DFT results

- LiCdAlTe3 [Cm]: PBEsol static permittivity 9.6
- Mg-Pd-Hg compound Mg4PdHg2 [#166]: PBEsol lowest optical phonon at the zone centre (negative if imaginary) 46.04 cm⁻¹
- hexachlorobenzene (C6Cl6): r2SCAN+D3(BJ)-ATM (remark: doubtful) hole mass (harmonic mean over directions) 3.082 m_e
- ScFeGe (scandium iron germanide) [#139], spins ferromagnetic: AM05 calculated band gap 0.00 eV